α-Al2O3 (R-3c), Hf on Al's site next to interstitial H, charge -1, spin 1/2, about C1 symmetry, nucleus: Al with 6 O at 1.83 to 2.00 Å, 2.89 Å from the atom with the most spin by r2SCAN on HSE06 geometries (remark: the isotropic part lacks core polarization) → ²⁷Al isotropic hyperfine coupling constant 20.9 MHz, ²⁷Al anisotropic hyperfine constant b (A∥ = a + 2b) 0.47 MHz
AlN, Au-on-Al substitution, charge +2, spin 1, about C3v symmetry, nucleus: Al with 4 N at 1.87 to 1.96 Å, 3.11 Å from the atom with the most spin, mean of 3 alike by DD-PBE0 on HSE06 geometries (remark: the isotropic part lacks core polarization) → ²⁷Al isotropic hyperfine coupling constant 2.13 MHz, ²⁷Al anisotropic hyperfine constant b (A∥ = a + 2b) 0.35 MHz